Simulation summary

1. La-Y-Pd-Ga compound LaYPd$_{5}$Ga$_{2}$ [P4/mmm, no. 123]: DFT (r2SCAN) main component V$_{zz}$ of the EFG tensor at La -1.67 ×10²¹ V/m², asymmetry parameter of the electric field gradient at La 0.00, unsigned quadrupole coupling constant (QCC) of La 8.33 MHz, highest nuclear quadrupole resonance frequency of lanthanum 1.79 MHz, main component V$_{zz}$ of the EFG tensor at Y -4.23 ×10²¹ V/m², asymmetry parameter of the electric field gradient at Y 0.00
2. La-Ni-Sn compound La$_{2}$NiSn$_{2}$ [C2/m, no. 12]: DFT (r2SCAN) main component V$_{zz}$ of the EFG tensor at Ni 5.73 ×10²¹ V/m², asymmetry parameter of the electric field gradient at Ni 0.08, unsigned quadrupole coupling constant (QCC) of Ni 22.4 MHz, highest nuclear quadrupole resonance frequency of nickel 11.2 MHz